Formula & Symmetry & System & experimental value & Method & Remark & Result \\
\hline
Ga-doped Si (3×10¹³ cm⁻³) under +0.52% strain & - & - & - & VASP (PBEsol) & the next with an even envelope & energy difference between the ground state and the next level 30.8 meV \\
ZnB2O4 & Pc & - & - & DFT (r2SCAN) & - & computed VBM–CBM gap 5.31 eV \\
ThSn$_2$ & Cmcm, #63 & (010) face & - & DFT-PBE & - & workfunction 3.86 eV \\
Zn$_2$Cd$_2$S$_3$Te/Ga$_3$InAs$_3$Sb (cation first, ε = −1.5% in Ga$_3$InAs$_3$Sb) & - & - & - & DFT-PBEsol & - & absolute value of the barrier strain 0.492 % \\
Be2SiO4 & R-3 & - & formation enthalpy = -3.1731 eV/atom (phenakite, 298 K) & DFT-PBEsol & - & enthalpy of formation -2.84 eV/atom \\
GaSb, doped with 10^20.37 cm⁻³ Zn, grown at 700 °C with anion share 1 and 10^−1 bar of hydrogen, annealed at 400 °C & - & - & - & VASP (PBEsol with hybrid band edges) & - & log₁₀ of the free-hole density n$_h$ in cm⁻³ 20.36; acceptor ionization energy 0.0107 eV; common logarithm of the solubility per cubic centimeter 20.52; thermodynamic supersaturation -0.0961 eV \\
ZrTeI & Pmmn & - & - & r2SCAN+rVV10 & - & calculated density 6.05 g cm⁻³; cohesion energy 4.38 eV/atom; density of states at the Fermi energy 0.456 per eV per atom \\
lithium hexafluorosilicate & P4$_2$/mnm, #136 & - & - & hybrid DFT (HSE06) & - & computed minimum direct band gap 10.82 eV \\